DFT results

According to PBE0-D3(BJ), the gas-phase reaction WF3(OH)3 → WF2(OH)3 + F has a W-F distance to the leaving ligand in the reactant of 1.874 Å, a total Wiberg-Mayer bond order to the leaving ligand of 0.70, a relaxed force constant of the bond that breaks of 392 N/m, a Bader charge on the leaving ligand in the reactant of -0.65 e and an electronic dissociation energy to unrelaxed fragments of 560 kJ/mol.